Computed values

Ag1 B2 C2 Li1 (space group P-3m1) was studied in r²SCAN, where its calculated bandgap equals 0.00 eV.